Computed values

When Mg2Ni3B (R-3m) is calculated with DFT-PBE, the formation energy from the elements is -0.22 eV per atom.
We ran PET-OMAD-S (machine-learned potential) on AlIn₂P₂Sb (No. 119) and found that its formation energy from the elements is -0.22 eV per atom.
When SrLi (Pm-3m) is calculated with DFT-r2SCAN, the formation energy from the elements is 0.01 eV per atom.
We ran DFT (LDA) on AlGaN₂ (No. 166) and found that its formation energy from the elements is -0.98 eV per atom.
We ran DFT-r2SCAN on A15 Mo3Al (Pm-3n) and found that its formation energy from the elements is -0.26 eV per atom.
When Co2IrAl3 (P-3m1) is calculated with LAK (remark: doubtful: it includes the strain energy of another functional's geometry), the formation energy from the elements is -0.66 eV per atom.
When PdHf₂ (No. 139) is calculated with DFT-PBEsol, the formation energy from the elements is -0.52 eV per atom.
When Nb3MoN4 (P-6m2) is calculated with PET-OMat-S (machine-learned potential), the formation energy from the elements is -0.84 eV per atom.
When AgCa₃ (No. 221) is calculated with DFT-PBEsol, the formation energy from the elements is -0.02 eV per atom.
When Cu₂NbTi (No. 187) is calculated with SevenNet-0 (machine-learned potential), the formation energy from the elements is 0.15 eV per atom.
We ran DFT-PBE on YAlN2 (P4/nmm) (remark: doubtful: it includes the strain energy of another functional's geometry) and found that its formation energy from the elements is -1.20 eV per atom.
When AlB2-type yttrium diboride is calculated with DFT-PBE, the formation energy from the elements is -0.58 eV per atom.